rutile SnO₂, Sn vacancy neighboring Nb replacing Sn (V_Sn–Nb_Sn), charge -3, atom: Nb with 6 O at 1.82 to 2.17 Å, part of the defect / PBEsol ΔSCF on r2SCAN geometries (remark: such values missed their lab check, which had only other elements; less sure, as charge may have moved towards the hole) / Nb 3d core-level binding energy shift relative to substitutional Nb on the Sn site in charge state +1 -2.05 eV